Calculated properties

According to CCSD(T)//ωB97X-D3(BJ), gas-phase CHCl fragmenting into CCl and atomic hydrogen (remark: not checked against measurements; a ground state's spin is unsure; spin-contaminated) has a bond dissociation energy at 0 K of 3.30 eV.
At the r2SCAN level, a defect pair of a B atom occupying a Ga lattice site and the As vacancy in zinc-blende GaAs (space group F-43m, cubic) (net charge +1 e) (remark: the vacancy's electrons may be shared out unevenly) shows a Bader charge of As (mean over 3 atoms 2.7 Å from the defect's centre) of -0.52 e, a Bader charge of Ga (mean over 2 atoms 3.0 Å from the defect's centre) of 0.45 e, a Bader charge of Ga (one atom 3.7 Å from the defect's centre) of 0.61 e, a Bader charge of Ga (mean over 4 atoms 4.0 Å from the defect's centre) of 0.67 e, a Bader charge of As (mean over 2 atoms 4.0 Å from the defect's centre) of -0.63 e and a Bader charge of As (mean over 2 atoms 4.2 Å from the defect's centre) of -0.66 e.